DFT results

1. amorphous InGaZnO4 of low density (5.53 g/cm³), Ga atom (neighbours O at 1.84, 1.85 and 1.86 Å; H at 1.62 Å; nearest metal Zn at 2.97 Å; 1.62 Å from the defect) at an O vacancy holding one H (charge 0; as H on metal; the missing O was bonded to 2 In and 1 Ga; nearest metals In at 1.9 Å, Ga at 2.0 Å, In at 2.2 Å, Zn at 3.9 Å and Zn at 3.9 Å): DFT (r2SCAN) (remark: a learned potential made the glass; this form is never the stable one in HSE06) s contribution to the local spin moment in the PAW sphere 0.009 electrons, atomic p spin population (PAW sphere) 0.022 electrons, local d spin magnetization in the PAW sphere 0.003 electrons
2. Al2Sc [Fd-3m, no. 227], Sc-on-Al antisite defect: PBEsol + defect scattering theory (remark: not checked against measurements) dρ_0/dc (c → 0) 36.1 μΩ cm per at.%